First-principles data

formula  space group  case  method  remark  result
orthorhombic hafnium zirconium niobium silicide HfZrNb2Si4  No. 47  under an applied pressure of 9 GPa  DFT (PBEsol)  -  longest distance from Si to its first shell of neighbours 2.972 Å; change in volume -5.452 %
orthorhombic intermetallic La2IrSn4  No. 38  +3% biaxial strain parallel to (010), zero out-of-plane strain  DFT (PBEsol)  -  mean distance to the nearest neighbour 2.896 Å; shortest distance from Sn to its first shell of neighbours 2.589 Å; longest distance from Sn to its first shell of neighbours 3.384 Å
monoclinic GeSi5N8  No. 6  (001) in-plane biaxial strain of +2.25%  MACE-MPA-0+D3(BJ) (machine-learned potential)  -  energy relative to the unstrained cell 14.28 meV/atom; mean in-plane stress, positive in tension 9.191 GPa
monoclinic Rb2N2O3S3  No. 6  -  revPBE  doubtful  mean electron mass 1.43 m_e